{"formula": "BeCdZn₂S₄", "sg": "R3m", "xc": "MS-PBEl", "formation energy [eV per atom]": -0.72}
{"formula": "PbCdSn₂Se₄", "sg": "C2/m", "xc": "WC", "remark": "doubtful: it includes the strain energy of another functional's geometry", "formation energy [eV per atom]": -0.46}
{"formula": "La₂Ni₂GaAs", "sg": "P6̄m2", "xc": "r²SCAN", "formation energy [eV per atom]": -0.84}
{"formula": "YTiPO", "sg": "P4/nmm", "xc": "HSE06", "remark": "doubtful: it includes the strain energy of another functional's geometry", "formation energy [eV per atom]": -2.26}
{"formula": "YTaGa", "sg": "P4/nmm", "xc": "HSE06", "remark": "doubtful: it includes the strain energy of another functional's geometry", "formation energy [eV per atom]": -0.46}
{"formula": "YZrIn₄", "sg": "F4̄3m", "xc": "AM05", "formation energy [eV per atom]": -0.27}
{"formula": "CsAgTe", "sg": "P4/nmm", "xc": "r²SCAN", "formation energy [eV per atom]": -0.74}
{"formula": "Zr4CN", "sg": "Cmmm", "xc": "PET-OMAD-S (machine-learned potential)", "formation energy [eV per atom]": -1.06}
{"formula": "Nb₃VGa₂C₂", "sg": "P3m1", "xc": "optB88-vdW", "remark": "doubtful: it includes the strain energy of another functional's geometry", "formation energy [eV per atom]": -0.54}
{"formula": "In₂SeI₄", "sg": "I4/mmm", "xc": "HSE06", "formation energy [eV per atom]": -0.33}
{"formula": "BaAu₂O₂", "sg": "I4₁/amd", "xc": "LDA", "formation energy [eV per atom]": -1.24}
{"formula": "Cd₄S₃Te", "sg": "Cm", "xc": "r2SCAN+rVV10", "formation energy [eV per atom]": -0.72}